First-principles data

At the PBEsol level, aluminum on a lattice site (Al_Ru) in ruthenium (Ru) (remark: this method missed its lab check) shows a formation energy change ΔE_form for a -1.5% hydrostatic change in cell volume of 20 meV, a formation energy change ΔE_form for a +1.5% hydrostatic change in cell volume of -26 meV, a ΔE_f at -2% biaxial strain in the (001) plane of -42 meV, a ΔE_f at +2% biaxial strain in the (001) plane of -8 meV, a ΔE^f (σ ∥ [100], ε = -1%) of -8 meV and a ΔE^f (σ ∥ [100], ε = +1%) of 0 meV. According to r2SCAN+rVV10, an unsupported (001) nanosheet comprising 4 cationic layers of orthorhombic Pbcn-HfO2 (indices in the a, b, c = 4.9, 5.7, 5.2 Å setting, adsorbate-free) (remark: not checked against measurements) has an effective coordination number (ECoN) of cation layer 1, counted from the surface (average of the two surfaces) of 4.6 and an effective coordination number (ECoN) of cation layer 2, counted from the surface (average of the two surfaces) of 5.8. At the rev-vdW-DF2 level, the NH2 adlayer on the N-terminated ε-TaN(10-11) surface (A = 1.12 nm²) shows a work function Φ at 8.9 nm⁻² of 3.19 eV, a mean Bader partial charge summed over each adsorbate, at 8.9 adsorbates per square nanometer of -0.53 e, a work function Φ at 9.8 nm⁻² of 3.19 eV, a mean Bader partial charge summed over each adsorbate, at 9.8 adsorbates per square nanometer of -0.53 e, a work function Φ at 10.7 nm⁻² of 3.21 eV and a mean Bader partial charge summed over each adsorbate, at 10.7 adsorbates per square nanometer of -0.53 e. At the r2SCAN on r2SCAN+rVV10 geometries level, the reaction P=O + NH3 → P(NH2)-OH of one molecule with one P=O bond in P-doped silica glass (PSG, atomic P/Si = 1/8, Si32P4O74 supercell) (minimum over the sampled bonds of this type) (remark: the same calculation in r2SCAN+rVV10 missed its lab check on reaction energies; the glass is a bond-switching model) shows an overall reaction energy from the free gas molecule and guest-free glass to the product (negative if downhill) of 0.26 eV. According to r2SCAN + SOC + Boltzmann transport with a constant mean free path, Y3Pt2Ga9 (space group #71) (relaxed using the r2SCAN functional, a the shortest axis and c the longest) (remark: the same calculation in r2SCAN missed its lab check; a component's sign depends on the scattering that is assumed; so anisotropic that a polycrystal's value can lie far from the mean) has an ordinary low-field Hall coefficient R_H for B ∥ a at 295 K (negative for electrons) of 4.28 ×10⁻¹⁰ m³/C, an ordinary R_H at 295 K (H ∥ b, low-field limit, negative if electron-like) of 1.71 ×10⁻¹⁰ m³/C, an ordinary part of the weak-field Hall coefficient at 295 K for H//c (R_H < 0 if electron-like) of -0.805 ×10⁻¹⁰ m³/C and an ordinary R_H at 295 K (low-field limit, directional average, negative if electron-like) of 1.73 ×10⁻¹⁰ m³/C. At the r2SCAN+rVV10 level, the reaction [C4H7O2]* + MoCl5 → Cl* + [C4H7O2]MoCl4 at a full inhibitor layer of butanoic acid (bound by nPrCOOH + OH* → C4H7O2* + H2O; 3.4 per nm²) on a-SiO2 (4.1 OH/nm²) (supercell area of 1.45 nm²) (remark: an unconfirmed saddle; one patch of a glass that a learned potential made; the slab has a lower form) shows a Bader partial charge on the reacting Si atom in the transition-state structure of 3.27 e, a Bader partial charge on the reacting O atom in the transition-state structure of -1.29 e, a Bader partial charge on the reacting Mo atom in the transition-state structure of 2.17 e and a Bader partial charge on the reacting Cl atom in the transition-state structure of -0.61 e. According to r2SCAN+rVV10, Sc-substituted wurtzite GaN (50% cation-site substitution) ((0001)-oriented film at -1% biaxial strain, single Ga24Sc24N48 special quasirandom structure, lowest unconstrained polarization-switching path found for 48 formula units) has a volume per cation at the transition state of 25.25 Å³, a c/a at the transition state of 1.552 and a calculated electronic band gap (at the transition state) of 2.93 eV. According to LAK + defect scattering theory, Cu on Al's site in Cu3Al (space group Pmmn) (with the a axis shorter than b) (remark: not checked against measurements) has a Δρ_0,avg/c in the dilute limit of 2.91 μΩ cm per at.%. At the RPBE + defect scattering theory level, a vacant iridium site (Vac_Ir) in iridium monosilicide (IrSi) (space group #62) (remark: not checked against measurements; the crystal distorts easily, so it may depend on the cell; only the initial slope, as a whole at.% may add far less; may depend on the cell's size; may not be converged with the cell's size) shows a Δρ_0,avg/c in the dilute limit of 76.7 μΩ cm per at.%. According to LC-ωPBE-D3(BJ)/SMD//B3LYP-D4, the aqueous cleavage of the Hf-O bond of Hf(OH)2F-OHf(OH)3 (a cluster model of HfO2) by water (3 further explicit waters, in pure water, hydrolysis) (remark: this method missed its lab check; the metal has fewer neighbors than in many solids, so may react far more easily than its film; the metal may hold too few waters; ωB97M-V's barriers on metals are below measured ones; forms with a further bridge, which can be much lower, were left out) has a ΔG‡(25 °C, largest rise from reactants or any earlier minimum) of 58.2 kJ mol⁻¹ and a common logarithm of the transition-state theory (TST) rate per bond per second in pure water at 25 °C of 2.6. At the PBEsol (partly with r2SCAN force constants) + T-matrix and Boltzmann transport level, silicon-site antimony (Sb_Si) in 3C-silicon carbide (1E20 defects/cc, defect charge +1, free-carrier scattering off) (remark: the same calculation in r2SCAN missed its lab check on dopants that give free carriers; may not be converged in the phonon mesh; from a small supercell, whose images affect the defect strongly) shows a lattice thermal conductivity at 300 K with defect scattering from the mass difference only of 192 W/(m K). At the r2SCAN+rVV10 level, H2S adsorbed on zinc-blende ZnS(110), with one H2S for each top Zn, a third of them split into SH and H (coverage 0.82 per nm², intact) (remark: not checked against measurements) shows an E_ads (negative for stable adsorption) of -0.31 eV. At the r2SCAN ΔSCF level, Pt on Si's site next to interstitial H in diamond cubic Si (space group Fd-3m) (charge -1, atom: Si with 3 Si at 2.32 to 2.34 Å and 1 Pt at 2.36 Å, 2.4 Å from the defect) (remark: such values missed their lab check; the ground state's spin is unsure; one k-point can split like atoms by about 0.3 eV; the frozen core may make Si's shifts 10 to 20% too large) shows a Si 2p binding energy shift with respect to the pristine bulk of -0.79 eV, an initial-state term of ΔE_B(Si 2p) (defective minus perfect crystal) of -0.72 eV and a final-state relaxation contribution to the Si 2p BE shift from the perfect-lattice value of -0.07 eV. According to rev-vdW-DF2, the band of the Si-H stretch of SiH3 bonded to Si (one mode per cell) at the reacting site after the step SiH4(g) → SiH3* + H* (at the two atoms of one dimer (bare Si and bare Si)) on clean Si0.5Ge0.5(001)-2×1 (simulation cell of 2.5 nm²) (remark: the product may have lower forms) has a d_avg of the bonds involved in the stretching mode of 1.498 Å. According to ωB97M-V//ωB97X-D3(BJ), gaseous Nb(NtBu)F2⁻ (singlet, anion of: (tert-butylimido)difluoroniobium) has a ΔE(singlet → triplet) excluding zero-point energy of 0.31 eV. At the RPBE level, tetragonal yttrium dicarbide (space group #139) shows a unit-cell edge length a of 3.7168 Å and a c-axis lattice parameter of 6.2232 Å. When it is measured, a = 3.661, c = 6.173 Å (CaC2 type). According to r2SCAN, an O atom (bonded to 1 Ga and 2 Zn; 3.51 Å from the defect) at an O vacancy holding one H (charge -1; as H on metal; the missing O was bonded to 1 In and 2 Zn; nearest metals Zn at 1.2 Å, In at 1.9 Å, Zn at 2.1 Å, Ga at 3.1 Å and Zn at 3.7 Å) in low-density a-InGaZnO4 (ρ = 5.53 g/cm³) (remark: not checked against measurements; a learned potential made the glass; metals trap two of the electrons, and in HSE06 such forms are almost never as stable as charge +1; includes a lasting rearrangement of the glass; without the cell's charged background, about 0.2 eV higher per unit of positive charge; with the core hole its sign may differ) has an initial-state O 1s core-level binding energy shift relative to the O average in the defect-free film of -0.31 eV and an O 1s BE shift (initial state only, same atom, defective minus pristine) of 0.14 eV. At the PBEsol on HSE06 geometries level, a vacant magnesium site (Vac_Mg) in magnesium oxide (MgO) (charge 0, spin 1, about D4h symmetry, nucleus: Mg with 6 O at 2.04 to 2.14 Å, 2.14 Å from the atom with the most spin, mean of 8 alike) (remark: HSE06, which gave the structure, may spread the hole too far; the isotropic part lacks core polarization) shows an A_iso(²⁵Mg) of 1.05 MHz and an anisotropic ²⁵Mg hyperfine coupling constant b (A∥ = a + 2b) of -0.04 MHz. According to rev-vdW-DF2//r2SCAN+rVV10, the reaction GaH(g) + H* → GaH2* (insertion in a surface bond) at a surface Al atom on AlN(0001):H (H coverage of 3/4 monolayer, surface supercell of 1.00 nm²) (remark: not checked against measurements) has an adsorption energy before reaction (negative if bound) of -2.52 eV and an E(product) − E(separated reactants) of -2.51 eV. At the ωB97M-V/SMD//B3LYP-D4 level, OH⁻ attack on SiH(SiH3)2-H (a cluster representing silicon) with Si–H cleavage in water (4 additional explicit H₂O, etchant at 1 mol L⁻¹, associative reaction path) (remark: this method missed its lab check) shows an electronic energy of the post-reactive complex measured from the reactants at infinite separation of -87.6 kJ mol⁻¹. According to PBEsol, a single adatom of Ru on W(110) with one quarter of its top-layer sites taken by Si (remark: the same calculation in r2SCAN+rVV10 missed its lab check on metal adatoms; the added element's arrangement is assumed) has an adatom adsorption energy E_ads (gas-phase atom as zero, negative if bound) of -7.330 eV. According to ωB97M-V without VV10//ωB97X-D3(BJ), gaseous TaCl4(OSiH3) (name: tetrachloro(siloxo)tantalum) has an electric dipole moment of 2.68 D. At the HSE06 (partly with r2SCAN force constants) + T-matrix and Boltzmann transport level, As on O's site in wurtzite ZnO (space group P63mc) (charge -1, no free-carrier scattering, 1e20 defects/cm³, averaged over directions) (remark: the same calculation in r2SCAN missed its lab check on dopants that give free carriers; the defect's scattering is probably a little low) shows a κ_L (300 K, defect IFC perturbation only) of 35.5 W/(m K). According to RPBE//PBE0-D3(BJ), the gas-phase reaction AlH2Cp → AlHCp + H (remark: not checked against measurements) has a molar reaction enthalpy at 298 K of 300.5 kJ mol⁻¹. At the PBE0-D3(BJ) level, gaseous Al(dmae)3 (dmae: 2-dimethylaminoethoxo) shows an electric dipole moment of 0.68 D, a HOMO energy level of -6.11 eV, a calculated frontier orbital energy gap of 5.91 eV, a ZPVE of 1149.5 kJ mol⁻¹, an entropy at 298 K and standard pressure of 643 J/(mol K) and a strongest infrared absorption peak, harmonic wavenumber of 1168 cm⁻¹. According to transition-state theory on HSE06-D3(BJ)//r2SCAN+rVV10, bis(ethylcyclopentadienyl)ruthenium adsorbed on a full inhibitor layer of butylphosphonic acid (bound by BuPO3H2 + OH* → PC4H10O3* + H2O; 4.7 per nm²) on amorphous Ta2O5 with 4.7 OH per nm² (1.27 nm² cell, gas at 10 Pa) (remark: not checked against measurements; one patch of a glass that a learned potential made; the slab has a lower form; with estimated vibrations) has a log10(equilibrium coverage) of the molecularly adsorbed species at 250 °C, as a fraction of sites and with reactions neglected of -8.6. At the HSE06 level, an In atom (bonded to 6 O at 2.07 to 2.46 Å; 3.1 Å from the defect's centre; 1.4 Å into the amorphous In3GaZn2O8 from the interface) at interstitial H (charge +1; 1.2 Å into the amorphous Al2O3 from the interface) in a stack of amorphous Al2O3 on amorphous In3GaZn2O8 (remark: one small model of the interface; includes a wider rearrangement of the stack) shows an IAO partial charge on In in the ground state of 1.22 e. At the ωB97M-V//ωB97X-D3(BJ) level, the unimolecular decomposition SbH3⁻ → H⁻ + SbH2 in vacuum (remark: not checked against measurements; the ion is at best metastable) shows an E_diss at 0 K of 1.36 eV. According to r2SCAN, NaAg2 (space group #227) has a unit-cell edge length a of 7.921 Å. In the lab, it shows a = 7.91 Å (MgCu2 type). At the r2SCAN+rVV10 level, the reaction InCH3(g) → InCH3* (adsorption of a growth species) on hydrogen-covered GaP(001)-(2×2) surface (one H on each dimer, 1.18 nm² cell) (remark: not checked against measurements) shows an adsorption energy (negative if bound) of -0.82 eV. According to r2SCAN, ZrO2:Be (Pca2₁, 3.12% cation-site substitution, 1.56% of O sites vacant for charge balance) ((001) growth plane, +2% biaxial strain, disorder represented by a single quasi-random Zr31BeO63 supercell) (remark: not checked against measurements) has an ε_r^S (static, mean) of 29.5, a low-frequency dielectric constant along the growth direction at constant strain of 32.8, a direction-averaged optical permittivity of 4.91, a static dielectric constant along the long a axis at fixed strain of 22.6, an ε_b at fixed strain (static) of 33.0 and a clamped static relative permittivity along the polar axis c of 32.8. At the transition-state theory on optB88-vdW//r2SCAN+rVV10 level, HfCl4 adsorbed on amorphous Si2N2O surface terminated with 1.7 NH2, 3.4 OH and 3.4 NH groups per nm² (A = 1.18 nm², P = 10 Pa) (remark: not checked against measurements; includes a surface proton's move; one patch of a glass that a learned potential made; the slab has a lower form) shows a log10(equilibrium coverage) of the molecularly adsorbed species at 250 °C, as a fraction of sites and with reactions neglected of 0.0.